Calculated properties

crystal & symmetry & case & method & remark & result \\
\hline
monoclinic HfO2 & P21/c & C on O's site next to La on Hf's site, charge +2, spin 1/2, on the O site with 3 Hf at a mean 2.08 Å, about C1 symmetry, nucleus: O with 1 C at 1.40 Å and 3 Hf at 2.22 to 2.39 Å, 1.4 Å from the atom with the most spin & r2SCAN on HSE06 geometries & in a test radical the isotropic part was over 25% off the all-electron value & isotropic ¹⁷O hyperfine coupling a -27.5 MHz; axial ¹⁷O hyperfine coupling b (A∥ = a + 2b) -17.6 MHz \\
β-Ga2O3 & - & pair made of a substitutional N impurity at the O site and a substitutional Zn impurity at the Ga site, charge +2, spin 1, on the Ga site with 4 O at a mean 1.84 Å and the O site with 3 Ga at a mean 1.91 Å, about C1 symmetry, nucleus: O with 3 Ga at 1.85 to 1.94 Å, 2.68 Å from the atom with the most spin & DD-PBE0 on HSE06 geometries & the ground state is unsure & isotropic ¹⁷O hyperfine coupling a -4.16 MHz; axial ¹⁷O hyperfine coupling b (A∥ = a + 2b) -2.55 MHz; quadrupole coupling eQVzz/h of ¹⁷O 5.52 MHz; net spin on the atom (in its Voronoi cell) 0.029 electrons \\